Relaxed structures from a DFT study of these cases:
- bis(ethylcyclopentadienyl)ruthenium adsorbed on a full inhibitor layer of phenylphosphonic acid (bound by PhPO3H2 → PC6H6O3* + ½ H2; 4.5 per nm²) on bare TiN(100)
- the reaction Ru(EtCp)2 → C14H17Ru* + H* (by C-H scission, on the surface's metal atoms; Ru(EtCp)2 = bis(ethylcyclopentadienyl)ruthenium) at a full inhibitor layer of phenylphosphonic acid (bound by PhPO3H2 → PC6H6O3* + ½ H2; 4.5 per nm²) on bare TiN(100)
- the reaction [C6H5O3P]H* + Ru(EtCp)2 → [C6H5O3P]Ru(EtCp)* + EtCpH (Ru(EtCp)2 = bis(ethylcyclopentadienyl)ruthenium) at a full inhibitor layer of phenylphosphonic acid (bound by PhPO3H2 → PC6H6O3* + ½ H2; 4.5 per nm²) on bare TiN(100)
- bis(ethylcyclopentadienyl)ruthenium adsorbed on a full inhibitor layer of phenylphosphonic acid (bound by PhPO3H2 → PC6H6O3* + ½ H2; 4.5 per nm²), less one molecule per cell, on bare TiN(100)
- the reaction [C6H5O3P]H* + Ru(EtCp)2 → [C6H5O3P]Ru(EtCp)* + EtCpH (Ru(EtCp)2 = bis(ethylcyclopentadienyl)ruthenium) at a full inhibitor layer of phenylphosphonic acid (bound by PhPO3H2 → PC6H6O3* + ½ H2; 4.5 per nm²), less one molecule per cell, on bare TiN(100)

They can include metastable forms and reference structures, such as a clean host or a free molecule. Learned potentials proposed many of the starting structures, and made any amorphous part.

A slab (C56H60N80O21P7RuTi80), relaxed in r2SCAN+rVV10 with the first 80 atoms held:
305
Lattice="13.3585 0 0 0 13.3585 0 0 0 32.5" pbc="T T F"
N 0 0 6
N 6.679 0 6
Ti 4.676 0.668 6
Ti 11.355 0.668 6
N 2.672 1.336 6
N 9.351 1.336 6
Ti 0.668 2.004 6
Ti 7.347 2.004 6
N 5.343 2.672 6
N 12.023 2.672 6
Ti 3.34 3.34 6
Ti 10.019 3.34 6
N 1.336 4.008 6
N 8.015 4.008 6
Ti 6.011 4.676 6
Ti 12.691 4.676 6
N 4.008 5.343 6
N 10.687 5.343 6
Ti 2.004 6.011 6
Ti 8.683 6.011 6
N 0 6.679 6
N 6.679 6.679 6
Ti 4.676 7.347 6
Ti 11.355 7.347 6
N 2.672 8.015 6
N 9.351 8.015 6
Ti 0.668 8.683 6
Ti 7.347 8.683 6
N 5.343 9.351 6
N 12.023 9.351 6
Ti 3.34 10.019 6
Ti 10.019 10.019 6
N 1.336 10.687 6
N 8.015 10.687 6
Ti 6.011 11.355 6
Ti 12.691 11.355 6
N 4.008 12.023 6
N 10.687 12.023 6
Ti 2.004 12.691 6
Ti 8.683 12.691 6
Ti 0 0 8.112
Ti 6.679 0 8.112
N 4.676 0.668 8.112
N 11.355 0.668 8.112
Ti 2.672 1.336 8.112
Ti 9.351 1.336 8.112
N 0.668 2.004 8.112
N 7.347 2.004 8.112
Ti 5.343 2.672 8.112
Ti 12.023 2.672 8.112
N 3.34 3.34 8.112
N 10.019 3.34 8.112
Ti 1.336 4.008 8.112
Ti 8.015 4.008 8.112
N 6.011 4.676 8.112
N 12.691 4.676 8.112
Ti 4.008 5.343 8.112
Ti 10.687 5.343 8.112
N 2.004 6.011 8.112
N 8.683 6.011 8.112
Ti 0 6.679 8.112
Ti 6.679 6.679 8.112
N 4.676 7.347 8.112
N 11.355 7.347 8.112
Ti 2.672 8.015 8.112
Ti 9.351 8.015 8.112
N 0.668 8.683 8.112
N 7.347 8.683 8.112
Ti 5.343 9.351 8.112
Ti 12.023 9.351 8.112
N 3.34 10.019 8.112
N 10.019 10.019 8.112
Ti 1.336 10.687 8.112
Ti 8.015 10.687 8.112
N 6.011 11.355 8.112
N 12.691 11.355 8.112
Ti 4.008 12.023 8.112
Ti 10.687 12.023 8.112
N 2.004 12.691 8.112
N 8.683 12.691 8.112
N 6.679 0.001 10.242
Ti 4.683 0.676 10.229
Ti 11.383 0.677 10.214
N 9.355 1.337 10.241
Ti 0.671 2.016 10.227
Ti 7.333 2.005 10.224
N 12.021 2.676 10.245
Ti 3.341 3.328 10.227
Ti 10.015 3.365 10.226
Ti 6.024 4.663 10.229
Ti 12.692 4.672 10.23
N 4.006 5.34 10.241
Ti 1.978 6.002 10.225
Ti 8.68 6.023 10.245
Ti 4.693 7.341 10.22
Ti 11.35 7.332 10.248
N 2.671 8.013 10.238
Ti 0.655 8.689 10.223
Ti 7.364 8.68 10.226
N 5.34 9.355 10.237
Ti 3.312 10.033 10.229
Ti 10.017 9.998 10.227
N 8.021 10.68 10.246
Ti 12.719 11.342 10.226
Ti 6.032 11.36 10.209
N 4.007 12.028 10.245
N 10.692 12.02 10.24
Ti 1.984 12.705 10.225
Ti 8.663 12.677 10.209
N 0.001 0.003 10.252
N 2.673 1.336 10.257
N 5.341 2.67 10.26
N 1.338 4.008 10.264
N 8.015 4.01 10.253
N 10.684 5.346 10.275
N 6.681 6.68 10.251
N 13.352 6.679 10.262
N 9.355 8.01 10.275
N 12.018 9.346 10.254
N 1.339 10.691 10.268
Ti 9.35 1.342 12.225
Ti 4.016 5.339 12.232
Ti 2.675 8.019 12.222
Ti 5.333 9.356 12.221
Ti 4.015 12.035 12.241
Ti 10.683 12.023 12.22
N 4.67 0.654 12.304
N 11.34 0.658 12.323
N 0.658 2.006 12.309
N 7.365 2.005 12.306
Ti 12.038 2.651 12.337
N 3.364 3.348 12.303
N 9.995 3.32 12.289
Ti 7.975 4.024 12.34
N 5.986 4.67 12.305
N 12.703 4.677 12.303
N 8.686 6.018 12.33
Ti 6.662 6.702 12.345
N 11.332 7.333 12.332
N 0.696 8.69 12.294
N 7.323 8.677 12.315
Ti 12.035 9.342 12.343
N 10.036 10.034 12.308
N 5.997 11.346 12.314
N 12.675 11.349 12.304
N 2.026 12.701 12.3
N 8.706 12.692 12.326
Ti 13.351 0.005 12.382
Ti 2.65 1.361 12.359
Ti 5.349 2.614 12.36
Ti 1.349 4.033 12.403
Ti 10.671 5.326 12.412
N 2.018 6.023 12.352
Ti 0.003 6.656 12.38
N 4.66 7.355 12.359
Ti 9.346 8.031 12.397
N 3.347 10.021 12.384
Ti 1.353 10.698 12.422
Ti 8.006 10.695 12.365
Ti 6.718 13.327 12.355
O 8 10.568 14.338
O 6.749 0.054 14.361
O 11.937 2.712 14.385
O 1.528 3.906 14.413
O 10.712 4.954 14.443
O 6.68 6.566 14.438
O 13.268 6.821 14.393
O 12.192 9.133 14.397
O 1.198 10.951 14.45
O 0.08 13.255 14.36
O 2.565 1.581 14.459
O 5.434 2.235 14.545
O 7.719 4.231 14.453
O 9.256 8.347 14.556
H 3.582 0.563 14.993
P 5.71 0.843 15.126
H 8.807 3.326 15.05
P 10.942 3.613 15.119
H 5.309 3.653 15.143
H 12.122 10.462 15.102
P 0.298 11.969 15.143
P 6.796 5.226 15.157
P 12.599 7.9 15.216
P 8.385 9.416 15.241
O 4.388 13.341 15.181
H 13.126 2.132 15.3
P 1.839 2.679 15.253
O 9.617 2.774 15.268
O 5.347 4.648 15.316
H 6.893 7.876 15.327
H 10.488 7.708 15.435
H 2.071 7.467 15.49
O 12.226 11.397 15.459
O 7.108 8.713 15.83
H 8.894 12.165 15.802
O 0.549 2.112 15.918
O 11.3 7.432 15.955
H 9.435 5.867 16.131
H 12.995 5.314 16.19
C 1.734 7.963 16.394
H 2.312 5.234 16.5
C 0.384 8.297 16.529
H 2.818 11.318 16.489
H 7.219 2.854 16.626
C 9.27 11.601 16.647
C 2.744 3.143 16.724
C 9.162 10.207 16.65
C 6.286 0.932 16.819
C 11.539 3.857 16.788
C 7.422 5.502 16.805
C 0.96 12.354 16.757
C 12.556 4.78 17.025
C 8.774 5.798 16.986
C 2.721 4.471 17.151
C 2.207 11.895 17.172
H 12.549 0.089 17.309
H 3.257 1.118 17.252
C 7.024 2.018 17.281
H 3.674 7.978 17.309
H 5.492 12.353 17.306
C 2.627 8.241 17.422
C 3.262 2.156 17.561
C 0.158 13.087 17.637
H 10.213 2.409 17.658
C 13.298 8.92 17.696
C 9.844 12.256 17.729
C 6.056 13.205 17.668
H 9.917 13.337 17.718
C 11.009 3.119 17.847
H 5.538 5.136 17.764
H 9.502 8.405 17.778
H 12.255 9.191 17.794
C 9.614 9.482 17.753
C 6.579 5.393 17.909
C 13.004 5.001 18.32
C 9.276 5.983 18.268
C 3.191 4.799 18.415
H 10.332 6.193 18.397
H 0.418 5.74 18.501
H 5.324 9.574 18.492
C 2.644 12.158 18.468
C 7.507 2.038 18.584
C 2.174 8.851 18.588
H 3.15 5.83 18.747
C 0.832 9.192 18.721
C 3.757 2.493 18.814
C 10.198 10.142 18.825
C 10.321 11.528 18.812
H 3.604 11.778 18.801
C 0.603 0.002 18.919
H 8.061 2.902 18.934
C 6.546 13.219 18.966
C 11.481 3.322 19.138
C 3.707 3.811 19.249
C 7.086 5.578 19.187
C 1.844 12.889 19.337
C 7.266 0.96 19.427
C 12.469 4.272 19.377
C 8.432 5.877 19.368
H 2.871 9.089 19.385
C 5.758 9.205 19.409
H 4.172 1.719 19.45
H 13.347 0.592 19.589
H 0.484 9.693 19.618
H 7.599 10.449 19.609
H 10.787 12.04 19.647
H 6.366 12.372 19.62
H 10.554 9.572 19.677
H 11.063 2.751 19.96
H 6.43 5.477 20.042
H 4.365 7.561 20.023
C 6.969 9.667 20.002
H 4.075 4.071 20.235
C 5.252 8.143 20.218
H 2.184 13.105 20.343
H 7.642 0.969 20.444
H 12.825 4.446 20.387
H 8.825 6.017 20.37
H 4.364 12.66 20.798
C 7.226 8.896 21.18
H 2.508 10.754 21.219
C 6.154 7.956 21.308
Ru 5.324 9.954 21.429
H 9.128 10.926 21.413
H 9.239 8.4 21.583
C 4.375 11.923 21.586
C 3.395 10.911 21.813
H 2.845 7.75 21.88
H 6.059 7.222 22.096
H 1.449 8.798 22.123
C 8.432 8.973 22.06
C 8.918 10.39 22.34
C 2.2 8.196 22.639
C 5.375 11.804 22.595
H 6.243 12.436 22.7
H 9.832 10.378 22.937
H 8.154 10.95 22.882
H 8.213 8.461 23.002
C 3.782 10.152 22.964
H 1.675 7.394 23.161
C 5.011 10.714 23.443
C 3.019 9.039 23.61
H 3.724 8.402 24.151
H 5.558 10.369 24.308
H 2.352 9.468 24.369

A slab (C56H60N80O21P7RuTi80), relaxed in r2SCAN+rVV10 with the first 80 atoms held:
305
Lattice="13.3585 0 0 0 13.3585 0 0 0 32.5" pbc="T T F"
N 0 0 6
N 6.679 0 6
Ti 4.676 0.668 6
Ti 11.355 0.668 6
N 2.672 1.336 6
N 9.351 1.336 6
Ti 0.668 2.004 6
Ti 7.347 2.004 6
N 5.343 2.672 6
N 12.023 2.672 6
Ti 3.34 3.34 6
Ti 10.019 3.34 6
N 1.336 4.008 6
N 8.015 4.008 6
Ti 6.011 4.676 6
Ti 12.691 4.676 6
N 4.008 5.343 6
N 10.687 5.343 6
Ti 2.004 6.011 6
Ti 8.683 6.011 6
N 0 6.679 6
N 6.679 6.679 6
Ti 4.676 7.347 6
Ti 11.355 7.347 6
N 2.672 8.015 6
N 9.351 8.015 6
Ti 0.668 8.683 6
Ti 7.347 8.683 6
N 5.343 9.351 6
N 12.023 9.351 6
Ti 3.34 10.019 6
Ti 10.019 10.019 6
N 1.336 10.687 6
N 8.015 10.687 6
Ti 6.011 11.355 6
Ti 12.691 11.355 6
N 4.008 12.023 6
N 10.687 12.023 6
Ti 2.004 12.691 6
Ti 8.683 12.691 6
Ti 0 0 8.112
Ti 6.679 0 8.112
N 4.676 0.668 8.112
N 11.355 0.668 8.112
Ti 2.672 1.336 8.112
Ti 9.351 1.336 8.112
N 0.668 2.004 8.112
N 7.347 2.004 8.112
Ti 5.343 2.672 8.112
Ti 12.023 2.672 8.112
N 3.34 3.34 8.112
N 10.019 3.34 8.112
Ti 1.336 4.008 8.112
Ti 8.015 4.008 8.112
N 6.011 4.676 8.112
N 12.691 4.676 8.112
Ti 4.008 5.343 8.112
Ti 10.687 5.343 8.112
N 2.004 6.011 8.112
N 8.683 6.011 8.112
Ti 0 6.679 8.112
Ti 6.679 6.679 8.112
N 4.676 7.347 8.112
N 11.355 7.347 8.112
Ti 2.672 8.015 8.112
Ti 9.351 8.015 8.112
N 0.668 8.683 8.112
N 7.347 8.683 8.112
Ti 5.343 9.351 8.112
Ti 12.023 9.351 8.112
N 3.34 10.019 8.112
N 10.019 10.019 8.112
Ti 1.336 10.687 8.112
Ti 8.015 10.687 8.112
N 6.011 11.355 8.112
N 12.691 11.355 8.112
Ti 4.008 12.023 8.112
Ti 10.687 12.023 8.112
N 2.004 12.691 8.112
N 8.683 12.691 8.112
N 6.679 0.002 10.242
Ti 4.682 0.676 10.229
Ti 11.383 0.677 10.213
N 9.355 1.337 10.24
Ti 0.672 2.015 10.225
Ti 7.333 2.006 10.224
N 12.021 2.676 10.243
Ti 3.341 3.328 10.227
Ti 10.015 3.365 10.225
Ti 6.023 4.664 10.229
Ti 12.691 4.673 10.23
N 4.005 5.341 10.241
Ti 1.977 6.003 10.225
Ti 8.68 6.024 10.245
N 6.681 6.68 10.249
Ti 4.692 7.341 10.219
Ti 11.35 7.332 10.249
N 2.671 8.013 10.239
Ti 0.654 8.689 10.224
Ti 7.364 8.681 10.227
N 5.34 9.356 10.237
Ti 3.312 10.033 10.23
Ti 10.017 9.998 10.226
N 8.021 10.681 10.246
Ti 12.719 11.34 10.226
Ti 6.033 11.36 10.21
N 4.007 12.027 10.245
N 10.692 12.02 10.239
Ti 1.985 12.705 10.225
Ti 8.663 12.678 10.209
N 0.001 0.002 10.252
N 2.673 1.336 10.258
N 5.341 2.67 10.26
N 1.338 4.008 10.264
N 8.014 4.011 10.253
N 10.684 5.345 10.276
N 13.352 6.68 10.264
N 9.355 8.011 10.275
N 12.018 9.344 10.254
N 1.339 10.691 10.268
Ti 9.349 1.343 12.226
Ti 4.014 5.34 12.232
Ti 2.674 8.02 12.223
Ti 5.333 9.356 12.222
Ti 4.014 12.034 12.241
Ti 10.684 12.023 12.219
N 4.67 0.654 12.305
N 11.341 0.657 12.32
N 0.658 2.005 12.307
N 7.365 2.007 12.306
Ti 12.039 2.648 12.333
N 3.364 3.349 12.302
N 9.996 3.32 12.284
Ti 7.974 4.026 12.34
N 5.986 4.671 12.304
N 12.702 4.676 12.304
N 8.685 6.018 12.33
Ti 6.661 6.702 12.342
N 11.331 7.331 12.334
N 0.694 8.69 12.296
N 7.323 8.68 12.317
Ti 12.033 9.339 12.345
N 10.037 10.032 12.306
N 5.998 11.347 12.316
N 12.674 11.349 12.304
N 2.026 12.701 12.299
N 8.706 12.693 12.325
Ti 13.352 0.004 12.38
Ti 2.651 1.361 12.36
Ti 5.35 2.616 12.36
Ti 1.346 4.033 12.401
Ti 10.672 5.324 12.413
N 2.017 6.024 12.353
Ti 0.003 6.657 12.387
N 4.659 7.356 12.357
Ti 9.342 8.03 12.398
N 3.347 10.021 12.383
Ti 1.35 10.698 12.421
Ti 8.008 10.698 12.367
Ti 6.717 13.328 12.355
O 8.038 10.589 14.345
O 6.748 0.055 14.358
O 11.934 2.697 14.377
O 1.52 3.906 14.409
O 10.706 4.937 14.444
O 6.671 6.568 14.433
O 13.268 6.825 14.404
O 12.175 9.129 14.401
O 1.197 10.947 14.448
O 0.082 13.253 14.358
O 2.567 1.586 14.459
O 5.439 2.24 14.548
O 7.716 4.238 14.456
O 9.239 8.336 14.552
H 3.586 0.57 14.997
H 8.791 3.301 15.033
P 5.715 0.848 15.127
P 10.927 3.587 15.105
H 5.307 3.659 15.146
H 12.119 10.462 15.102
P 0.298 11.967 15.142
O 9.602 2.74 15.222
P 6.792 5.232 15.158
P 12.579 7.896 15.221
P 8.376 9.413 15.236
O 4.391 13.349 15.189
H 13.129 2.12 15.302
P 1.838 2.682 15.252
O 5.343 4.653 15.318
H 6.867 7.884 15.292
H 10.464 7.686 15.426
O 12.226 11.398 15.455
H 2.053 7.492 15.554
O 7.07 8.732 15.785
O 0.551 2.111 15.92
O 11.277 7.413 15.945
H 9.043 12.129 15.853
H 9.45 5.768 16.151
H 12.94 5.296 16.254
C 1.692 7.995 16.445
H 2.256 5.243 16.487
H 2.831 11.335 16.469
C 0.336 8.311 16.552
H 7.157 2.89 16.67
C 2.742 3.164 16.716
C 9.142 10.146 16.679
C 9.343 11.529 16.705
C 6.305 0.927 16.817
C 11.499 3.798 16.785
C 7.415 5.515 16.807
C 0.967 12.356 16.751
C 8.778 5.739 17
C 2.692 4.493 17.137
C 12.507 4.72 17.064
H 3.312 1.155 17.246
C 2.223 11.914 17.154
H 12.554 0.083 17.313
C 7.003 2.028 17.302
H 5.599 12.301 17.255
H 3.614 8.057 17.394
C 2.561 8.303 17.484
C 3.294 2.195 17.551
H 10.178 2.308 17.588
C 0.17 13.093 17.633
C 6.128 13.167 17.637
H 5.5 5.29 17.75
C 13.219 8.947 17.699
C 10.97 3.013 17.81
H 9.308 8.31 17.788
H 12.17 9.203 17.775
C 9.492 9.377 17.789
C 9.906 12.127 17.824
H 10.052 13.201 17.839
C 6.553 5.484 17.903
C 9.277 5.913 18.285
C 3.168 4.839 18.394
C 12.954 4.883 18.367
H 10.341 6.071 18.422
C 2.676 12.198 18.44
C 7.499 2.031 18.601
H 0.364 5.616 18.583
C 2.079 8.929 18.631
H 5.219 9.448 18.622
H 3.108 5.871 18.721
C 0.731 9.252 18.735
C 3.796 2.549 18.796
H 3.644 11.833 18.762
C 0.631 0.031 18.904
C 10.066 9.979 18.9
C 10.279 11.355 18.917
C 6.631 13.165 18.93
H 8.024 2.905 18.968
C 11.439 3.161 19.108
C 3.719 3.868 19.225
C 7.056 5.663 19.183
C 1.884 12.938 19.309
C 7.312 0.92 19.414
H 4.24 1.79 19.43
C 12.425 4.102 19.389
C 8.416 5.877 19.376
H 2.758 9.191 19.436
H 0.022 0.628 19.573
C 5.622 9.085 19.556
H 0.359 9.764 19.616
H 6.493 12.293 19.561
H 7.533 10.226 19.729
H 10.342 9.372 19.756
H 10.733 11.824 19.783
H 11.023 2.551 19.904
H 6.385 5.629 20.032
C 6.854 9.498 20.145
H 4.095 4.142 20.205
H 4.116 7.567 20.229
H 2.241 13.177 20.304
H 7.701 0.917 20.427
H 12.784 4.226 20.405
H 8.807 6.006 20.38
C 5.043 8.092 20.404
H 4.46 12.664 20.743
H 2.475 10.902 21.217
C 7.052 8.763 21.358
C 5.923 7.895 21.512
Ru 5.219 9.943 21.532
H 9.026 10.714 21.552
C 4.406 11.972 21.569
H 9.038 8.184 21.789
C 3.356 11.037 21.826
H 2.624 7.88 22.095
C 8.257 8.806 22.245
H 1.309 9.05 22.164
H 5.771 7.207 22.332
C 8.81 10.204 22.492
C 5.378 11.838 22.604
H 6.29 12.408 22.692
C 1.98 8.441 22.773
C 3.671 10.316 23.024
H 8.084 10.807 23.038
H 9.734 10.161 23.073
H 8.008 8.331 23.199
H 1.365 7.734 23.333
C 4.927 10.819 23.498
C 2.813 9.302 23.714
H 3.453 8.665 24.332
H 2.146 9.829 24.408
H 5.439 10.477 24.386

A slab (C56H60N80O21P7RuTi80), relaxed in r2SCAN+rVV10 with the first 80 atoms held:
305
Lattice="13.3585 0 0 0 13.3585 0 0 0 32.5" pbc="T T F"
N 0 0 6
N 6.679 0 6
Ti 4.676 0.668 6
Ti 11.355 0.668 6
N 2.672 1.336 6
N 9.351 1.336 6
Ti 0.668 2.004 6
Ti 7.347 2.004 6
N 5.343 2.672 6
N 12.023 2.672 6
Ti 3.34 3.34 6
Ti 10.019 3.34 6
N 1.336 4.008 6
N 8.015 4.008 6
Ti 6.011 4.676 6
Ti 12.691 4.676 6
N 4.008 5.343 6
N 10.687 5.343 6
Ti 2.004 6.011 6
Ti 8.683 6.011 6
N 0 6.679 6
N 6.679 6.679 6
Ti 4.676 7.347 6
Ti 11.355 7.347 6
N 2.672 8.015 6
N 9.351 8.015 6
Ti 0.668 8.683 6
Ti 7.347 8.683 6
N 5.343 9.351 6
N 12.023 9.351 6
Ti 3.34 10.019 6
Ti 10.019 10.019 6
N 1.336 10.687 6
N 8.015 10.687 6
Ti 6.011 11.355 6
Ti 12.691 11.355 6
N 4.008 12.023 6
N 10.687 12.023 6
Ti 2.004 12.691 6
Ti 8.683 12.691 6
Ti 0 0 8.112
Ti 6.679 0 8.112
N 4.676 0.668 8.112
N 11.355 0.668 8.112
Ti 2.672 1.336 8.112
Ti 9.351 1.336 8.112
N 0.668 2.004 8.112
N 7.347 2.004 8.112
Ti 5.343 2.672 8.112
Ti 12.023 2.672 8.112
N 3.34 3.34 8.112
N 10.019 3.34 8.112
Ti 1.336 4.008 8.112
Ti 8.015 4.008 8.112
N 6.011 4.676 8.112
N 12.691 4.676 8.112
Ti 4.008 5.343 8.112
Ti 10.687 5.343 8.112
N 2.004 6.011 8.112
N 8.683 6.011 8.112
Ti 0 6.679 8.112
Ti 6.679 6.679 8.112
N 4.676 7.347 8.112
N 11.355 7.347 8.112
Ti 2.672 8.015 8.112
Ti 9.351 8.015 8.112
N 0.668 8.683 8.112
N 7.347 8.683 8.112
Ti 5.343 9.351 8.112
Ti 12.023 9.351 8.112
N 3.34 10.019 8.112
N 10.019 10.019 8.112
Ti 1.336 10.687 8.112
Ti 8.015 10.687 8.112
N 6.011 11.355 8.112
N 12.691 11.355 8.112
Ti 4.008 12.023 8.112
Ti 10.687 12.023 8.112
N 2.004 12.691 8.112
N 8.683 12.691 8.112
N 0.002 0.005 10.242
Ti 4.682 0.674 10.231
Ti 11.379 0.673 10.212
N 9.353 1.334 10.241
Ti 0.675 2.019 10.224
Ti 7.332 2.001 10.224
N 12.021 2.676 10.239
Ti 3.34 3.327 10.223
Ti 10.013 3.363 10.222
Ti 6.023 4.664 10.225
Ti 12.694 4.673 10.228
N 4.006 5.343 10.241
Ti 1.979 6.002 10.226
Ti 8.679 6.022 10.235
N 6.681 6.683 10.241
Ti 4.691 7.347 10.219
Ti 11.352 7.33 10.24
N 2.67 8.013 10.24
Ti 0.656 8.689 10.224
Ti 7.362 8.692 10.23
N 5.341 9.359 10.243
Ti 3.313 10.031 10.231
Ti 10.018 10.002 10.228
Ti 12.717 11.339 10.222
Ti 6.036 11.362 10.222
N 4.007 12.026 10.246
N 10.692 12.02 10.247
Ti 1.986 12.702 10.225
Ti 8.662 12.675 10.222
N 6.678 0 10.256
N 2.674 1.334 10.26
N 5.341 2.67 10.251
N 1.339 4.009 10.265
N 8.014 4.009 10.255
N 10.684 5.344 10.27
N 13.354 6.679 10.262
N 9.354 8.012 10.265
N 12.018 9.342 10.252
N 1.339 10.689 10.271
N 8.023 10.684 10.259
Ti 9.348 1.336 12.225
Ti 4.016 5.345 12.233
Ti 2.673 8.023 12.225
Ti 5.338 9.36 12.233
Ti 4.005 12.022 12.236
Ti 10.701 12.019 12.24
Ti -0.001 0.025 12.35
N 4.661 0.648 12.318
N 11.34 0.66 12.312
N 0.661 2.012 12.311
N 7.366 2.009 12.303
Ti 5.346 2.631 12.346
Ti 12.031 2.655 12.322
N 9.993 3.318 12.282
N 3.364 3.35 12.295
Ti 7.977 4.026 12.344
N 5.99 4.673 12.297
N 12.705 4.675 12.301
N 8.683 6.014 12.317
Ti 6.661 6.701 12.322
N 11.332 7.325 12.323
N 0.69 8.689 12.301
N 7.325 8.691 12.323
Ti 12.03 9.317 12.34
N 10.046 10.026 12.299
N 6.004 11.347 12.344
N 12.681 11.348 12.271
N 2.021 12.696 12.309
N 8.704 12.698 12.342
Ti 2.661 1.351 12.37
Ti 1.356 4.027 12.403
Ti 10.668 5.329 12.402
N 2.02 6.024 12.354
Ti 0.008 6.652 12.387
N 4.659 7.358 12.355
Ti 9.337 8.022 12.38
N 3.338 10.022 12.386
Ti 1.33 10.702 12.43
Ti 8.024 10.707 12.391
Ti 6.698 13.334 12.388
O 0.028 13.301 14.333
O 6.667 0.132 14.393
O 5.43 2.37 14.447
O 11.914 2.713 14.36
O 1.588 3.921 14.437
O 10.685 4.953 14.421
O 6.671 6.587 14.394
O 13.266 6.813 14.392
O 12.13 9.077 14.421
O 8.233 10.626 14.412
O 2.577 1.579 14.459
O 7.706 4.259 14.501
O 9.212 8.254 14.475
O 1.036 10.948 14.48
H 11.875 10.474 14.936
H 5.255 3.721 15.014
O 11.908 11.476 15.025
H 8.797 3.32 15.117
P 10.941 3.627 15.108
P 6.751 5.259 15.139
H 6.834 7.877 15.141
P 0.057 11.968 15.051
H 3.661 0.809 15.183
P 5.796 1.073 15.197
H 13.089 2.154 15.201
O 5.281 4.721 15.221
P 12.491 7.819 15.22
P 8.406 9.347 15.203
P 1.825 2.663 15.254
O 9.623 2.785 15.301
H 10.369 7.524 15.313
H 4.266 9.781 15.3
H 5.555 10.98 15.523
O 4.464 0.375 15.623
O 7.017 8.753 15.608
H 1.969 7.513 15.745
O 0.503 2.094 15.834
H 3.871 11.425 15.819
O 11.174 7.269 15.851
C 4.601 10.622 15.918
H 13.119 5.256 16.102
H 9.857 11.695 16.233
H 8.184 13.34 16.357
H 2.874 5.109 16.505
H 9.304 5.107 16.579
C 6.665 1.453 16.706
C 1.491 7.821 16.669
C 0.127 8.114 16.675
C 2.634 3.001 16.818
C 11.602 3.879 16.751
C 7.229 5.596 16.83
C 9.164 9.738 16.778
C 0.386 12.239 16.785
H 12.299 0.473 16.92
C 12.68 4.741 16.949
C 7.818 0.742 17.035
H 1.851 10.687 16.956
C 9.783 10.961 17.023
C 2.954 4.296 17.218
H 5.278 2.982 17.332
C 8.532 5.397 17.277
H 2.416 0.95 17.448
H 5.249 6.226 17.37
H 5.327 9.251 17.412
C 4.728 10.165 17.373
C 1.295 11.451 17.484
C 13.009 13.218 17.461
C 6.176 2.429 17.577
H 8.562 7.862 17.621
C 2.695 1.955 17.746
H 10.234 2.512 17.669
C 6.26 6.063 17.722
H 3.735 9.909 17.749
C 11.079 3.167 17.828
C 9.069 8.797 17.806
H 3.271 7.646 17.851
C 2.212 7.875 17.855
C 12.859 8.482 17.865
H 11.797 8.687 17.866
C 8.473 1.013 18.227
C 13.202 4.913 18.222
C 5.343 11.155 18.314
C 10.309 11.228 18.283
H 0.668 5.597 18.375
H 9.361 0.449 18.489
C 3.332 4.538 18.535
H 10.819 12.164 18.465
C 8.854 5.601 18.614
H 7.41 10.358 18.55
H 3.71 12.622 18.728
C 13.2 0.057 18.818
C 6.841 2.697 18.764
C 6.684 11.109 18.807
H 9.872 5.435 18.945
H 3.553 5.549 18.857
C 1.467 11.638 18.852
C 4.717 12.291 18.919
C 1.575 8.215 19.045
C 0.223 8.532 19.046
C 7.992 1.992 19.088
C 3.073 2.203 19.055
C 11.619 3.326 19.099
C 6.587 6.288 19.051
C 9.583 9.071 19.064
H 12.651 0.84 19.327
C 12.678 4.203 19.298
C 10.202 10.294 19.305
H 6.46 3.463 19.428
H 2.182 11.028 19.391
C 3.388 3.498 19.453
C 7.879 6.033 19.502
C 0.748 12.622 19.517
H 5.832 6.646 19.742
C 6.877 12.189 19.719
H 3.107 1.388 19.768
C 5.657 12.927 19.784
H 11.197 2.777 19.935
H 9.492 8.335 19.853
H 8.512 2.204 20.016
H 2.133 8.237 19.973
H 13.085 8.81 19.97
H 13.098 4.336 20.289
H 10.607 10.518 20.286
H 7.788 12.413 20.251
H 5.486 0.465 20.36
H 4.235 8.191 20.385
H 3.67 3.698 20.481
H 8.125 6.184 20.548
Ru 5.337 10.888 20.494
H 0.899 12.779 20.579
C 4.543 8.952 21.087
H 6.719 8.499 21.39
H 2.661 10.113 21.452
C 5.859 9.11 21.623
C 3.715 9.976 21.644
H 3.203 13.075 21.75
C 5.837 10.231 22.507
C 4.514 10.778 22.523
H 2.018 12.113 22.635
C 2.916 12.725 22.744
H 6.677 10.615 23.067
H 2.655 0.228 23.36
C 4.053 11.925 23.366
H 4.908 12.581 23.555
H 3.735 11.545 24.345
